Calculated properties

Calculations on a superlattice of alternating (001) layers of perovskite BaTiO3 and BaSnO3 (3 and 1 cation planes in turn, stress-free, space group Amm2, pseudocubic axes a ≤ b) with PBEsol on r2SCAN+rVV10 geometries (remark: not checked against measurements) yield an average tin Born charge along a of 4.45 e, a ⟨Z*_bb⟩ of Sn of 4.45 e, an avg. Sn Born effective charge (BEC, cc component) of 5.54 e, an average oxygen Born charge along a of -2.72 e, a ⟨Z*_bb⟩ of O of -2.72 e and an avg. O Born effective charge (BEC, cc component) of -2.94 e.